We ran DFT (r2SCAN) on orthorhombic HfZr2Sc3CoBi2 in Amm2, no. 38 and found that its mean bond length at the Sc site for 2-fold coordination is 2.636 Å.

We ran DFT (r2SCAN) on monoclinic La5ScAs2S in Cm, no. 8 and found that its mean bond length at the Sc site for 2-fold coordination is 2.929 Å and its mean bond length at the La site for 2-fold coordination is 2.973 Å.